Calculated properties

| formula | space group | functional | remark | hole effective mass (harmonic mean over directions) [mₑ] |
|---|---|---|---|---|
| NiO6PtSr2 | #164 | DFT (PBEsol) | doubtful | 2.541 |